r2SCAN predicts that Ge6TeSe5 [Cm] (remark: doubtful) has a conduction-band effective mass of 0.24 m_e.